Simulation summary

Task: estimate the GGA-PBEsol result for orthorhombic InAl2NP2 (space group Imm2).
Answer: calculated energy band gap 0.83 eV

Task: estimate the HSE06 result for rhombohedral Li6TeO6 (space group R-3).
Answer: calculated energy band gap 5.41 eV

Q: What does GGA-PBEsol give for rhombohedral ordered Ga0.8Al0.2P0.4As0.6 (space group R3m) (remark: without LO-TO splitting)?
A: The highest Γ-point phonon frequency is 414 cm⁻¹.

Task: estimate the rVV10 result for orthorhombic ordered BaMg0.5Cd0.5ZnAu2 (space group C222) (remark: doubtful: it includes the strain energy of another functional's geometry).
Answer: formation energy -0.53 eV atom⁻¹

Q: What does optPBE-vdW give for orthorhombic Pb3SnS2Se2 (space group Cmmm)?
A: The volume is 28.5 A^3/atom.

Task: estimate the HSE06 result for KNa4CuO2Se (space group P4/mmm).
Answer: formation energy -1.16 eV atom⁻¹

Q: What does r²SCAN give for orthorhombic AgCu2PS4 (space group Pmn21) (+2.4% [010] uniaxial strain)?
A: The strain energy per atom is 2.413 meV/atom and the stress along the uniaxial loading direction (positive for tension) is 1.760 GPa.

Q: What does MACE-MPA-0 (machine-learned potential) give for cubic MnCoPtAl (space group F-43m)?
A: The formation energy is -0.54 eV atom⁻¹.

Q: What does r2SCAN+D3(BJ)-ATM give for monoclinic ordered Sr0.5Ba0.5O2 (space group C2/m)?
A: The wavenumber of the lowest-lying optical phonon at the Brillouin zone centre (negative if imaginary) is 87.30 cm⁻¹, the average electronic part of the relative permittivity is 3.263 and the n_avg (long-wavelength limit, mean over directions) is 1.806.

Q: What does HSEsol give for trigonal TiTa2SiC4 (space group P3m1)?
A: The calculated energy band gap is 0.00 eV.

Q: What does PET-MAD-S 1.6 (machine-learned potential) give for rhombohedral Au2AgZn4 (space group R-3m) (remark: without LO-TO splitting)?
A: The highest Γ-point phonon frequency is 183 cm⁻¹.

Task: estimate the HSE06 result for orthorhombic BaYZn4 (space group Immm) (using the CaYZn4 cell parameters).
Answer: DOS within ~0.2 eV of EF 0.619 states/eV per atom

Task: estimate the HSE06 result for triclinic ordered NaCd0.5Zn1.5Al0.5Ga0.5S4 (space group P1) (using the Ag2CdZn3AlGaS8 cell parameters).
Answer: calculated energy band gap 3.79 eV

Task: estimate the HSE06 result for anticotunnite Mg2Ge.
Answer: calculated energy band gap 0.00 eV
Experimentally, Mg2Ge (antifluorite, Fm-3m) has a band gap of 0.54 eV (298 K).

Task: estimate the LDA result for hexagonal CdPbSSe (space group P-6m2).
Answer: Debye temperature from elastic constants 181.8 K

Task: estimate the RPA@r2SCAN result for cubic HfSi (space group F-43m).
Answer: formation energy 0.59 eV atom⁻¹
When HfSi (Pnma) is measured, the formation enthalpy is -34 kcal/mol (298 K, listed as formation energy).

Q: What does GGA-PBEsol give for trigonal Cd2ZnF6 (space group P-3m1)?
A: The static dielectric constant κ is 28.2.

Task: estimate the LDA result for monoclinic GeIBr2 (space group C2/m) (at 2 gigapascals).
Answer: calculated energy band gap 1.87 eV

Q: What does HSE06 give for orthorhombic KLi2F3 (space group Immm) ((010) plane strained biaxially by +1.6%)?
A: The volume is 11.8 A^3/atom.

Q: What does mBEEF give for rhombohedral CaBi2S4 (space group R-3m) (remark: doubtful: it includes the strain energy of another functional's geometry)?
A: The formation energy is -0.89 eV atom⁻¹.

Q: What does optB88-vdW give for tetragonal SrCr2C2 (space group I4/mmm)?
A: The formation energy is -0.11 eV atom⁻¹.

Q: What does WC give for tetragonal ordered Hf0.5Zr0.5RuP (space group P-4m2) (remark: doubtful: it includes the strain energy of another functional's geometry)?
A: The formation energy is -0.62 eV atom⁻¹.

Q: What does optB88-vdW give for Ag2Pt3Zn (space group P4/mmm)?
A: The formation energy is -0.16 eV atom⁻¹.

Task: estimate the PET-OMAD-S (machine-learned potential) result for rhombohedral ordered Ga0.5Al0.5P (space group R3m) (+1.5% biaxial strain parallel to (0001), zero out-of-plane strain).
Answer: wavenumber of the lowest-lying optical phonon at the Brillouin zone centre (negative if imaginary) 89.41 cm⁻¹

Q: What does GGA-PBEsol give for orthorhombic HfCuGa (space group Immm) (remark: without LO-TO splitting)?
A: The highest Γ-point phonon frequency is 263 cm⁻¹.

Q: What does HSE06 give for CsGaPH (space group P3m1)?
A: The formation energy is -0.40 eV atom⁻¹.

Task: estimate the PET-MAD-S 1.6 (machine-learned potential) result for orthorhombic YZrCu2 (space group Amm2).
Answer: formation energy -0.16 eV atom⁻¹

Task: estimate the r²SCAN result for triclinic In2Si2S3O3 (space group P1) (-1% [001] uniaxial strain).
Answer: wavenumber of the lowest-lying optical phonon at the Brillouin zone centre (negative if imaginary) 62.17 cm⁻¹

Task: estimate the GGA-PBEsol result for orthorhombic WMoSi (space group Pmmn).
Answer: volume 14.7 A^3/atom

Task: estimate the GGA-PBEsol result for Sr4AuGa (space group P4/mmm).
Answer: wavenumber of the lowest-lying optical phonon at the Brillouin zone centre (negative if imaginary) 27.79 cm⁻¹, e-ph resistivity at room temperature (I ∥ ab) 34.49 μΩ·cm, phonon contribution to the c-axis resistivity at room temperature 36.11 μΩ·cm, electron-phonon coupling constant λ 0.341 and electron mean free path at room temperature 6.775 nm

Task: estimate the GGA-PBEsol result for orthorhombic Ra3SrS4 (space group Cmmm).
Answer: transverse elastic wave velocity in the polycrystal 2.090 km/s and Debye temperature from elastic constants 216.3 K

Q: What does PET-OMAD-S (machine-learned potential) give for rhombohedral Ca2PCl (space group R-3m)?
A: The formation energy is -1.71 eV atom⁻¹.